PbLiF$_3$ (Cmcm) by r2SCAN => net magnetic moment μ 0.00 Bohr magnetons per atom